First-principles data

Task: estimate the PBEsol result for rocksalt calcium selenide (Fm-3m).
Answer: formation energy -2.0 eV per atom
Experimentally, it has a formation enthalpy of -368.2 kJ/mol, or -1.908 eV/atom (single crystal, 298 K).

Task: estimate the PBEsol result for tetragonal Zr2AlN3 (I4/mmm).
Answer: formation energy -1.6 eV per atom

Q: What does r2SCAN+D3(BJ) give for rhombohedral MgHgSi2S6 (R3) (remark: doubtful: it includes the strain energy of another functional's geometry)?
A: The formation energy is -0.8 eV per atom.

Q: What does PBE give for monoclinic SnSiS2Se2 (C2) (remark: doubtful: it includes the strain energy of another functional's geometry)?
A: The formation energy is -0.4 eV per atom.

Task: estimate the PET-MAD-S 1.6 (machine-learned potential) result for an atomically thin sheet of TaRhTe4.
Answer: formation energy -0.5 eV per atom

Task: estimate the PBEsol result for orthorhombic InGaAsP (I212121).
Answer: formation energy -0.3 eV per atom

Task: estimate the PBE result for monoclinic WMoSi4 (C2/m) (remark: doubtful: it includes the strain energy of another functional's geometry).
Answer: formation energy -0.4 eV per atom

Q: What does r2SCAN give for wurtzite CdO (P63mc)?
A: The formation energy is -1.2 eV per atom.
In experiments on CdO (cubic, Fm-3m), the formation enthalpy is -258.4 kJ/mol, or -1.339 eV/atom (298 K).

Q: What does SevenNet-0+D3(BJ) (machine-learned potential) give for anatase-type SnO2 (I41/amd)?
A: The formation energy is -1.7 eV per atom.
Measurements on SnO2 (tetragonal, P42/mnm) find a formation enthalpy of -580.7 kJ/mol (298 K).

Q: What does PET-OMat-S (machine-learned potential) give for rhombohedral In4Ga4As4BiSb3 (R3m)?
A: The formation energy is -0.2 eV per atom.

Task: estimate the PW91 result for ZrGeSi4N8 (Pm) (remark: doubtful: it includes the strain energy of another functional's geometry).
Answer: formation energy -0.9 eV per atom

Task: estimate the SCAN result for Al4In2P2As3Sb (Cm) (remark: doubtful: it includes the strain energy of another functional's geometry).
Answer: formation energy -0.5 eV per atom

Q: What does PET-MAD-S 1.6 (machine-learned potential) give for trigonal MgZnTe2 (P3m1)?
A: The formation energy is -0.8 eV per atom.

Q: What does MACE-MPA-0 (machine-learned potential) give for monoclinic LiSrSbS3 (P21/c)?
A: The formation energy is -1.2 eV per atom.

Task: estimate the SCAN result for an atomically thin sheet of orthorhombic Ge2SSe (Pmc21) (1 layer thick) (remark: doubtful: it includes the strain energy of another functional's geometry).
Answer: formation energy -0.1 eV per atom

Q: What does PBEsol give for trigonal CdHgS2 (P3m1)?
A: The formation energy is -0.4 eV per atom.

Task: estimate the SevenNet-0 (machine-learned potential) result for monoclinic InAlGa2O6 (Cm).
Answer: formation energy -2.1 eV per atom

Task: estimate the r2SCAN+D3(BJ) result for orthorhombic GaAlAs2 (Pmc21) (remark: doubtful: it includes the strain energy of another functional's geometry).
Answer: formation energy -0.5 eV per atom

Q: What does PBE+D3(BJ) give for an atomically thin sheet of monoclinic W2S3Se (Cm) (1 layer thick)?
A: The formation energy is -0.7 eV per atom.

Task: estimate the PBEsol result for Ta2W2Mo (Fmm2).
Answer: formation energy -0.1 eV per atom

Q: What does PBE give for an atomically thin sheet of hexagonal NbSSe (P63mc) (1 layer thick) (remark: doubtful: it includes the strain energy of another functional's geometry)?
A: The formation energy is -0.9 eV per atom.

Q: What does PBE give for monoclinic Mg4Zn4TeSe7 (Pm)?
A: The formation energy is -0.9 eV per atom.

Q: What does RPBE give for orthorhombic FeCoB (Ima2) (remark: doubtful: it includes the strain energy of another functional's geometry)?
A: The formation energy is -0.2 eV per atom.

Q: What does PBE+D3(BJ) give for an atomically thin sheet of trigonal Sn2GeSe6 (P-31m) (1 layer thick)?
A: The formation energy is -0.2 eV per atom.

Q: What does PBEsol give for monoclinic W2MoGe3Si3 (Cm) (remark: doubtful: it includes the strain energy of another functional's geometry)?
A: The formation energy is -0.3 eV per atom.

Task: estimate the PBE+D3(BJ) result for Cd6S5Te (P3m1).
Answer: formation energy -0.6 eV per atom

Task: estimate the LDA result for rhombohedral In3GaSe6 (R3).
Answer: formation energy -0.5 eV per atom

Task: estimate the rev-vdW-DF2 result for an atomically thin sheet of monoclinic Hf3SSe5 (Cm) (1 layer thick) (remark: doubtful: it includes the strain energy of another functional's geometry).
Answer: formation energy -1.4 eV per atom

Q: What does PBEsol give for hexagonal TiCoGe (P-62m)?
A: The formation energy is -0.7 eV per atom.

Task: estimate the PBE result for monoclinic GaAlSeS2 (Cm) (remark: doubtful: it includes the strain energy of another functional's geometry).
Answer: formation energy -0.7 eV per atom

Task: estimate the PBEsol result for hexagonal PbS (lead sulfide) (P63mc).
Answer: formation energy -0.5 eV per atom
Measurements on PbS (Fm-3m) find a formation enthalpy of -100.4 kJ/mol (298 K).

Q: What does PBEsol give for trigonal SnC3Si12 (P3m1)?
A: The formation energy is 0.3 eV per atom.